First-principles data

r²SCAN predicts that orthorhombic IrRh5Ta6 [Immm, No. 71] has an interband ε2 (0.5 eV) of 44, an interband ε2 (0.75 eV) of 23, an interband ε2 (1 eV) of 17, an interband ε2 (1.25 eV) of 13, an interband ε2 (1.5 eV) of 13 and an interband ε2 (2 eV) of 23.
r²SCAN gives orthorhombic SnIn3Ca2 [Pmm2, No. 25] an interband ε2 (0.5 eV) of 71, an interband ε2 (0.75 eV) of 33, an interband ε2 (1 eV) of 31, an interband ε2 (1.25 eV) of 35, an interband ε2 (1.5 eV) of 29 and an interband ε2 (2 eV) of 15.
r²SCAN gives Sc4Ni3Ir [Pmmm] an interband ε2 (3 eV) of 10 and an interband ε2 (5 eV) of 11.
r²SCAN predicts that Ag3In2Sn2 [C2/m] has an interband ε2 (3 eV) of 11 and an interband ε2 (5 eV) of 2.7.
r²SCAN predicts that rhombohedral Al4Mg3 [R-3m, No. 166] has an interband ε2 (3 eV) of 7.0 and an interband ε2 (5 eV) of 1.3.
r2SCAN+rVV10 gives orthorhombic La4SrSb5 [Immm, No. 71] an interband ε2 (0.5 eV) of 17, an interband ε2 (0.75 eV) of 10, an interband ε2 (1 eV) of 10, an interband ε2 (1.25 eV) of 9.7, an interband ε2 (1.5 eV) of 8.5 and an interband ε2 (2 eV) of 7.1.
r²SCAN predicts that tetragonal Pt2Pd4La [I4/mmm, No. 139] has an interband ε2 (0.5 eV) of 69, an interband ε2 (0.75 eV) of 38, an interband ε2 (1 eV) of 24, an interband ε2 (1.25 eV) of 24, an interband ε2 (1.5 eV) of 22 and an interband ε2 (2 eV) of 18.
r²SCAN predicts that orthorhombic RhScB4 [Cmmm, No. 65] has an interband ε2 (3 eV) of 15 and an interband ε2 (5 eV) of 7.9.
r²SCAN gives YPd2Al2 [P4/nmm] an interband ε2 (3 eV) of 4.2 and an interband ε2 (5 eV) of 6.9.
r²SCAN predicts that hexagonal Ga2Pd4HfSc [P-6m2, No. 187] has an interband ε2 (0.5 eV) of 73, an interband ε2 (0.75 eV) of 29, an interband ε2 (1 eV) of 23, an interband ε2 (1.25 eV) of 16, an interband ε2 (1.5 eV) of 11 and an interband ε2 (2 eV) of 7.3.
r²SCAN gives Sc2MgC [R-3m] an interband ε2 (3 eV) of 6.3 and an interband ε2 (5 eV) of 5.3.
r²SCAN predicts that hexagonal RhMo4Zr9 [P63/mmc, No. 194] has an interband ε2 (0.5 eV) of 120, an interband ε2 (0.75 eV) of 75, an interband ε2 (1 eV) of 55, an interband ε2 (1.25 eV) of 42, an interband ε2 (1.5 eV) of 38 and an interband ε2 (2 eV) of 27.
r²SCAN predicts that Rh6ZnP4 [P-6m2] has an interband ε2 (0.5 eV) of 42, an interband ε2 (0.75 eV) of 24, an interband ε2 (1 eV) of 23, an interband ε2 (1.25 eV) of 25, an interband ε2 (1.5 eV) of 24 and an interband ε2 (2 eV) of 18.
r²SCAN predicts that Mo3Ir [Pm-3n] has an interband ε2 (0.5 eV) of 246, an interband ε2 (0.75 eV) of 116, an interband ε2 (1 eV) of 66, an interband ε2 (1.25 eV) of 52, an interband ε2 (1.5 eV) of 53 and an interband ε2 (2 eV) of 37.
r²SCAN predicts that tetragonal PtNi3 [P4/mmm, No. 123] has an interband ε2 (0.5 eV) of 63, an interband ε2 (0.75 eV) of 37, an interband ε2 (1 eV) of 37, an interband ε2 (1.25 eV) of 38, an interband ε2 (1.5 eV) of 33 and an interband ε2 (2 eV) of 19.
r²SCAN gives tetragonal Zr2CaH7 [I4mm, No. 107] an interband ε2 (0.5 eV) of 11, an interband ε2 (0.75 eV) of 24, an interband ε2 (1 eV) of 25, an interband ε2 (1.25 eV) of 18, an interband ε2 (1.5 eV) of 13 and an interband ε2 (2 eV) of 9.1.
r²SCAN gives tetragonal ZnIr2Sc [P4/mmm, No. 123] an interband ε2 (3 eV) of 19 and an interband ε2 (5 eV) of 11.
r2SCAN+rVV10 gives rhombohedral Cu2LaCa2Ge2 [R-3m, No. 166] an interband ε2 (0.5 eV) of 27, an interband ε2 (0.75 eV) of 34, an interband ε2 (1 eV) of 27, an interband ε2 (1.25 eV) of 16, an interband ε2 (1.5 eV) of 14 and an interband ε2 (2 eV) of 10.
r²SCAN predicts that orthorhombic ThGe2 [Cmmm, No. 65] has an interband ε2 (3 eV) of 17 and an interband ε2 (5 eV) of 10.
r²SCAN gives orthorhombic RhRu5Hf6 [Immm, No. 71] an interband ε2 (0.5 eV) of 48, an interband ε2 (0.75 eV) of 37, an interband ε2 (1 eV) of 27, an interband ε2 (1.25 eV) of 23, an interband ε2 (1.5 eV) of 21 and an interband ε2 (2 eV) of 18.
r²SCAN gives hexagonal RuZrC [P-62m, No. 189] an interband ε2 (0.5 eV) of 12, an interband ε2 (0.75 eV) of 9.9, an interband ε2 (1 eV) of 19, an interband ε2 (1.25 eV) of 14, an interband ε2 (1.5 eV) of 18 and an interband ε2 (2 eV) of 19.
r²SCAN gives orthorhombic Ag11La3 [Immm, No. 71] an interband ε2 (0.5 eV) of 104, an interband ε2 (0.75 eV) of 51, an interband ε2 (1 eV) of 35, an interband ε2 (1.25 eV) of 27, an interband ε2 (1.5 eV) of 22 and an interband ε2 (2 eV) of 12.
r²SCAN predicts that AlB2-type CrB2 has an interband ε2 (0.5 eV) of 25, an interband ε2 (0.75 eV) of 32, an interband ε2 (1 eV) of 30, an interband ε2 (1.25 eV) of 27, an interband ε2 (1.5 eV) of 24 and an interband ε2 (2 eV) of 23.
r2SCAN+rVV10 gives hexagonal Bi2Ga [P6/mmm, No. 191] an interband ε2 (0.5 eV) of 66, an interband ε2 (0.75 eV) of 49, an interband ε2 (1 eV) of 40, an interband ε2 (1.25 eV) of 26, an interband ε2 (1.5 eV) of 32 and an interband ε2 (2 eV) of 13.
r²SCAN gives La3Ag9Al2 [Immm] an interband ε2 (3 eV) of 6.0 and an interband ε2 (5 eV) of 6.2.
r²SCAN predicts that rhombohedral SnHf2N [R3m, No. 160] has an interband ε2 (3 eV) of 15 and an interband ε2 (5 eV) of 8.3.
r²SCAN predicts that cubic Ni4ScY [F-43m, No. 216] has an interband ε2 (0.5 eV) of 76, an interband ε2 (0.75 eV) of 89, an interband ε2 (1 eV) of 43, an interband ε2 (1.25 eV) of 34, an interband ε2 (1.5 eV) of 40 and an interband ε2 (2 eV) of 21.
r²SCAN gives Sc6SiP2Te3 [C2/m] an interband ε2 (3 eV) of 9.9 and an interband ε2 (5 eV) of 8.6.
r2SCAN+rVV10 gives tetragonal Ca2As2Te [I4/mmm, No. 139] an interband ε2 (3 eV) of 2.7 and an interband ε2 (5 eV) of 11.
r²SCAN predicts that cubic Hf4AuS8 [F-43m, No. 216] has an interband ε2 (3 eV) of 7.6 and an interband ε2 (5 eV) of 3.9.
r²SCAN predicts that hexagonal Mg5Ca [P6/mmm, No. 191] has an interband ε2 (3 eV) of 4.4 and an interband ε2 (5 eV) of 1.4.
r²SCAN gives SrNi2Rh3 [P6/mmm] an interband ε2 (3 eV) of 9.0 and an interband ε2 (5 eV) of 5.2.